compound, system, theory, remark, "Ē(V d, majority spin, VB) − E_VBM [eV]", bottom of the majority-spin V d level in the valence band (above the valence band edge) [eV], "E_top of the majority-spin V d valence-band level, E − E_VBM [eV]", filling fraction of the majority-spin V d level lying in the VB [%], share on V of the majority-spin V d level in the valence band [%]
Si (Fd-3m) with V on 1.56% of the Si sites (7.7×10²⁰ cm⁻³), "periodic array of neutral dopants, at the undoped r2SCAN lattice, no spin-orbit coupling", LAK on r2SCAN geometries, not checked against measurements, -0.96, -1.29, -0.44, 100, 34